A surface Hf atom (bonded to 6 O, and to F of the adsorbate; 1.7 Å below the adsorbate-free surface's top heavy atom; one of 2 alike) beside reacted ClF3 (split into ClF2 (on Hf) and F (on Hf)) on hydroxylated m-HfO2(-111) slab with 2.3 singly coordinated and 2.3 bridge-bonded OH groups per nm² of surface (adsorbed at a surface density of 0.76 × 10¹⁴ per cm²) was studied in r²SCAN ΔSCF on r²SCAN+rVV10 geometries (remark: its lab check passed, but had no case like this; other products may be lower; less sure for a transition metal in a compound), where its core-level Hf 4f7/2 binding-energy shift (relative to the substrate's own line) equals 0.18 eV, its initial-state part of the Hf 4f7/2 shift (relative to the substrate's own line) equals 0.04 eV and its final-state (screening) part of the Hf 4f7/2 shift (relative to the substrate's own line) equals 0.14 eV.